First-principles data

crystal & symmetry & theory & density of states N(E) averaged over approximately E$_F$ ± 0.4 eV [states/eV per atom] \\
\hline
BiGaSr$_4$ & C2/c & MGGAC & 0.566 \\